Computed values

tetrafluorogermane (C2/c) by G0W0+BSE → binding energy of the lowest direct exciton 3.512 eV, energy of the lowest bright exciton 7.836 eV, refractive index at 589 nm with excitons 1.386
krypton (P6<sub>3</sub>/mmc) by HSE06+BSE → binding energy of the lowest direct exciton 2.009 eV, energy of the lowest bright exciton 6.639 eV, refractive index at 589 nm with excitons 1.452 [measured: Kr (solid, Fm-3m): exciton binding energy = 1.53 eV (depends on the exciton model applied), refractive index = 1.367 (at 589 nm, 67 K)]
Br<sub>3</sub>F (Cmc2<sub>1</sub>) by HSE06+BSE → binding energy of the lowest direct exciton 1.774 eV, energy of the lowest bright exciton 1.859 eV
RbBrF2 (R-3m) by HSE06+BSE → binding energy of the lowest direct exciton 3.778 eV
xenon (Fm-3m) by HSE06+BSE → binding energy of the lowest direct exciton 1.573 eV, energy of the lowest bright exciton 5.810 eV, refractive index at 589 nm with excitons 1.599 [measured: Xe (solid, Fm-3m): exciton binding energy = 1 eV (Frenkel exciton, gap minus lowest exciton energy), refractive index = 1.49 (at 488 nm, 60 K)]
C<sub>4</sub>H<sub>9</sub>NO<sub>2</sub>Se (P-1), at 6 GPa by HSE06+BSE → binding energy of the lowest direct exciton 1.125 eV, refractive index at 589 nm with excitons 1.946
carbonyl sulphide (R3m), -1% biaxial strain in the (10-10) plane by HSE06+BSE → binding energy of the lowest direct exciton 4.113 eV, energy of the lowest bright exciton 4.914 eV
C<sub>3</sub>H<sub>12</sub>AlN (R3m), +2.4% biaxial strain in the (11-20) plane by HSE06+BSE → binding energy of the lowest direct exciton 2.078 eV, energy of the lowest bright exciton 4.678 eV, refractive index at 589 nm with excitons 1.697
AlGaTa<sub>2</sub>O<sub>8</sub> (aluminum gallium tantalum oxide) (Cm) by HSE06+BSE → binding energy of the lowest direct exciton 1.382 eV, energy of the lowest bright exciton 4.963 eV, refractive index at 589 nm with excitons 1.990
dimagnesium silicate (P-3m1), -1.5% uniaxial strain along [1-100] by HSE06+BSE → binding energy of the lowest direct exciton 0.770 eV, reflectance at 589 nm 7.150 %, refractive index at 589 nm 1.730 [measured: unstrained Mg2SiO4 (forsterite): refractive index = 1.67 (at 589 nm, single value for birefringent crystal)]
carbon diselenide (Pa-3), at 0.5 GPa by G0W0+BSE → binding energy of the lowest direct exciton 2.053 eV, energy of the lowest bright exciton 2.872 eV, refractive index at 589 nm with excitons 1.987
Sr<sub>2</sub>LuAsO<sub>6</sub> (C2/m), on the lattice of Sr2LuSbO6 by HSE06+BSE (remark: doubtful) → binding energy of the lowest direct exciton 0.598 eV, refractive index at 589 nm with excitons 2.041
Mg<sub>7</sub>MnO<sub>8</sub> (magnesium manganese oxide) (P4/mmm), +1% uniaxial strain along [110] by HSE06+BSE → binding energy of the lowest direct exciton 0.851 eV, reflectance at 589 nm 7.781 %, refractive index at 589 nm 1.774
TiSHBr (R3m), on the lattice of TiSHCl by HSE06+BSE → binding energy of the lowest direct exciton 0.262 eV, energy of the lowest bright exciton 2.035 eV, onset of strong absorption (10 per μm) 1.921 eV
K<sub>3</sub>ScH<sub>2</sub>F<sub>4</sub> (C2/m) by HSE06+BSE → binding energy of the lowest direct exciton 2.592 eV, energy of the lowest bright exciton 2.786 eV, refractive index at 589 nm with excitons 1.678
ordered Ba<sub>0.25</sub>Sr<sub>0.75</sub>O<sub>2</sub> (Fmmm), -3% uniaxial strain along [001], other dimensions held by G0W0+BSE → binding energy of the lowest direct exciton 1.930 eV, refractive index at 589 nm with excitons 1.724